Formula & Symmetry & Case & Theory & Remark & Substitution energy [eV] \\
\hline
Ru2Al3 & I4/mmm & Pb substituting for Al (next to 9 Al and 5 Ru), 1 in 15 & LDA & doubtful: it includes the strain energy of another functional's geometry & 3.08 \\
NbPt2Si3 & Pmc21, #26 & Ge-for-Si substitution (next to 1 Nb, 5 Pt and 2 Si), substitution level 1/12 & GGA-PBE & doubtful: it includes the strain energy of another functional's geometry & 0.49 \\
CdZn2S3 & P3m1 & Cu substituting for Zn (site 2 of 4), 1 in 12 & PET-OMat-S (machine-learned potential) & - & 1.57 \\
Ni2CuSn & Amm2, #38 & Ge-for-Sn substitution (site 1 of 2), substitution level 1/8 & GGA-PBE & - & -0.05 \\
YSc2In2N5 & R3m, #160 & Ti-for-Y substitution, substitution level 1/4 & PET-MAD-S 1.6 (machine-learned potential) & - & 0.20 \\
HfVS4 & P-3m1 & Fe substituting for V, 1 in 4 & LDA & doubtful: it includes the strain energy of another functional's geometry & 1.90 \\
Mg3CuO4 & Pm-3m & Ga substituting for Cu, 1 in 4 & PET-MAD-S 1.6 (machine-learned potential) & - & -2.53 \\
Mg2GeSiN4 & P21, #4 & B-for-Si substitution, substitution level 1/4 & GGA-PBEsol & - & 3.66 \\